{"formula": "amorphous indium gallium zinc oxide with an atomic ratio of In:Ga:Zn = 4:1:1", "case": "In atom (bonded to 6 O; 3.91 Å from the defect) at interstitial H (charge +1; as a hydroxyl; nearest metals Ga at 2.6 Å, In at 2.6 Å, In at 2.8 Å, In at 3.0 Å and In at 3.3 Å)", "xc": "DFT (r2SCAN)", "remark": "such values missed their lab check, which had only other elements; a learned potential made the glass; the structure isn't a minimum in HSE06; includes a lasting rearrangement of the glass", "nuclear quadrupole interaction constant C_Q(¹¹⁵In) [MHz]": 116, "η (EFG)": 0.07}
{"formula": "In-Zn-O in the amorphous phase (In:Zn at. ratio 1:2)", "case": "In atom (bonded to 4 O and 1 H; to 5 O without the defect; 1.86 Å from the defect) at an O vacancy holding two H (charge 0; as two H on metals; the missing O was bonded to 2 In and 1 Zn; nearest metals Zn at 1.8 Å, In at 1.9 Å, In at 2.4 Å, In at 3.1 Å and Zn at 3.6 Å)", "xc": "DFT (r2SCAN)", "remark": "such values missed their lab check, which had only other elements; a learned potential made the glass", "nuclear quadrupole interaction constant C_Q(¹¹⁵In) [MHz]": -97, "η (EFG)": 0.16}
{"formula": "In-Ga-O in the amorphous phase (In:Ga at. ratio 1:2)", "case": "In atom (bonded to 6 O at 2.09 to 2.36 Å), melt-quench model no. 8, without defects", "xc": "LAK on r2SCAN geometries", "remark": "such values missed their lab check, which had only other elements; a learned potential made the glass", "nuclear quadrupole interaction constant C_Q(¹¹⁵In) [MHz]": -177}
{"formula": "amorphous indium gallium zinc oxide with an atomic ratio of In:Ga:Zn = 3:1:1", "case": "In atom (bonded to 4 O and 1 H; to 6 O without the defect; 2.04 Å from the defect) at an O vacancy holding one H (charge +1; as H on metal; the missing O was bonded to 4 In; nearest metals In at 2.1 Å, In at 2.3 Å, In at 2.3 Å, In at 2.5 Å and In at 3.1 Å)", "xc": "LAK on r2SCAN geometries", "remark": "such values missed their lab check, which had only other elements; a learned potential made the glass", "nuclear quadrupole interaction constant C_Q(¹¹⁵In) [MHz]": -156}
{"formula": "amorphous indium gallium zinc oxide with an atomic ratio of In:Ga:Zn = 10:1:1", "case": "In atom (bonded to 6 O; 3.85 Å from the defect) at an O vacancy (charge +2; the missing O was bonded to 4 In; nearest metals In at 2.0 Å, In at 2.2 Å, In at 2.3 Å, In at 2.3 Å and Ga at 3.4 Å)", "xc": "LAK on r2SCAN geometries", "remark": "such values missed their lab check, which had only other elements; a learned potential made the glass", "nuclear quadrupole interaction constant C_Q(¹¹⁵In) [MHz]": -195}
{"formula": "amorphous indium gallium zinc oxide with an atomic ratio of In:Ga:Zn = 5:1:3", "case": "In atom (bonded to 6 O; 3.60 Å from the defect) at interstitial H (charge -1; as a hydroxyl; nearest metals In at 2.5 Å, In at 2.6 Å, In at 2.6 Å, Ga at 2.7 Å and Zn at 3.0 Å)", "xc": "LAK on r2SCAN geometries", "remark": "such values missed their lab check, which had only other elements; a learned potential made the glass; it may ionize in a larger cell; metals trap two of the electrons, and in HSE06 such forms are almost never as stable as charge +1", "nuclear quadrupole interaction constant C_Q(¹¹⁵In) [MHz]": -265}
{"formula": "amorphous indium gallium zinc oxide with an atomic ratio of In:Ga:Zn = 2:1:2", "case": "In atom (bonded to 4 O and 1 H; to 6 O without the defect; 1.92 Å from the defect) at an O vacancy holding one H (charge -1; as H on metal; the missing O was bonded to 3 In and 1 Ga; nearest metals Ga at 1.8 Å, In at 2.2 Å, In at 2.4 Å, In at 2.5 Å and Ga at 3.4 Å)", "xc": "HSE06 on r2SCAN geometries", "remark": "such values missed their lab check, which had only other elements; a learned potential made the glass; it may ionize in a larger cell; metals trap two of the electrons, and in HSE06 such forms are almost never as stable as charge +1", "nuclear quadrupole interaction constant C_Q(¹¹⁵In) [MHz]": 245}
{"formula": "amorphous In-Zn oxide (In:Zn = 2:1)", "case": "In atom (bonded to 4 O; 3.09 Å from the defect) at interstitial H (charge -1; as a hydroxyl; nearest metals Zn at 2.4 Å, Zn at 2.5 Å, Zn at 2.5 Å, Zn at 2.6 Å and In at 3.0 Å)", "xc": "HSE06 on r2SCAN geometries", "remark": "such values missed their lab check, which had only other elements; a learned potential made the glass; it may ionize in a larger cell; metals trap two of the electrons, and in HSE06 such forms are almost never as stable as charge +1", "nuclear quadrupole interaction constant C_Q(¹¹⁵In) [MHz]": -272}
{"formula": "amorphous In-Ga-Zn oxide (In:Ga:Zn = 3:1:2)", "case": "In atom (bonded to 5 O; to 6 O without the defect; 2.63 Å from the defect) at an O vacancy (charge +2; the missing O was bonded to 2 In and 1 Zn; nearest metals Zn at 2.2 Å, In at 2.6 Å, In at 2.6 Å, Zn at 2.9 Å and In at 3.1 Å)", "xc": "HSE06 on r2SCAN geometries", "remark": "such values missed their lab check, which had only other elements; a learned potential made the glass", "nuclear quadrupole interaction constant C_Q(¹¹⁵In) [MHz]": -298}
{"formula": "In2O3 in the amorphous state", "case": "In atom (bonded to 5 O; 2.66 Å from the defect) at interstitial H (charge -1; as a hydroxyl; nearest metals In at 2.3 Å, In at 2.6 Å, In at 2.7 Å, In at 2.9 Å and In at 3.0 Å)", "xc": "HSE06 on r2SCAN geometries", "remark": "such values missed their lab check, which had only other elements; a learned potential made the glass; metals trap two of the electrons, and in HSE06 such forms are almost never as stable as charge +1; includes a lasting rearrangement of the glass", "nuclear quadrupole interaction constant C_Q(¹¹⁵In) [MHz]": -279}
{"formula": "amorphous In-Ga-Zn oxide (In:Ga:Zn = 2:1:1)", "case": "In atom (bonded to 5 O and 1 H; to 5 O without the defect; 1.98 Å from the defect) at an O vacancy holding one H (charge -1; as H on metal; the missing O was bonded to 1 Ga and 2 Zn; nearest metals Zn at 1.6 Å, Ga at 1.6 Å, Zn at 2.6 Å, Zn at 2.7 Å and Zn at 3.4 Å)", "xc": "DFT (r2SCAN)", "remark": "such values missed their lab check, which had only other elements; a learned potential made the glass; it may ionize in a larger cell; metals trap two of the electrons, and in HSE06 such forms are almost never as stable as charge +1", "nuclear quadrupole interaction constant C_Q(¹¹⁵In) [MHz]": 197, "η (EFG)": 0.65}
{"formula": "amorphous In-Ga oxide (In:Ga = 2:1)", "case": "In atom (bonded to 6 O at 2.06 to 2.39 Å), defect-free, quenched sample 7", "xc": "LAK on r2SCAN geometries", "remark": "such values missed their lab check, which had only other elements; a learned potential made the glass; the sign means little, as η is near 1", "nuclear quadrupole interaction constant C_Q(¹¹⁵In) [MHz]": 263}